Simulation summary

Formula  System  Theory  Remark  Result
amorphous SnO<sub>2</sub> network  one N2 molecule, at one cell's bottleneck, in a ring of 6 Sn and 6 O atoms, centred 1.32 Å from the nearest atom of the undisturbed glass, closest contact N to O 2.26 Å  PBE0-D3(BJ) on r2SCAN+rVV10 geometries  not checked against measurements; a learned potential made the glass; bonds of the glass change; for the intact gas, which may also react with the glass; a lower path may be missing  barrier to permeation (highest point of the easiest path through the glass, relative to the free gas) 5.34 eV; barrier to diffusion (highest point of the easiest path through the glass, relative to the lowest site) 3.07 eV
amorphous MgAl<sub>2</sub>O<sub>4</sub> network  one N2 molecule, single-cell bottleneck, center-to-nearest-atom distance 1.59 Å in the pristine glass, closest approach 2.17 Å between N and Mg  rev-vdW-DF2 on r2SCAN+rVV10 geometries  not checked against measurements; a learned potential made the glass; bonds of the glass change; what the saddle joins is unconfirmed; a lower path may be missing; the top is approximate, as no saddle converged  barrier to permeation (highest point of the easiest path through the glass, relative to the free gas) 3.94 eV; barrier to diffusion (highest point of the easiest path through the glass, relative to the lowest site) 3.36 eV
amorphous LaAlO3  one Ar atom  rev-vdW-DF2 on r2SCAN+rVV10 geometries  not checked against measurements; a learned potential made the glass; in some cells one of the path's saddles is unconfirmed, so the barrier may be too low  barrier to permeation (highest point of the easiest path through the glass, relative to the free gas, median over 5 cells) 3.21 eV
amorphous Ga<sub>2</sub>O<sub>3</sub> network  one triplet O2 molecule, at one cell's bottleneck, in a ring of 5 Ga and 5 O atoms, centred 1.66 Å from the nearest atom of the undisturbed glass, closest contact O to Ga 2.28 Å  r2SCAN on r2SCAN+rVV10 geometries  not checked against measurements; a learned potential made the glass; bonds of the glass change; the search can miss sites where the gas takes an electron or reacts; a lower path may be missing  barrier to permeation (highest point of the easiest path through the glass, relative to the free gas) 3.24 eV; barrier to diffusion (highest point of the easiest path through the glass, relative to the lowest site) 2.32 eV